NiSi3As [P3m1] by DFT (r2SCAN) → E_f -0.23 eV/atom
PbHg2F6 [Immm] by DFT (r2SCAN) → E_f -1.93 eV/atom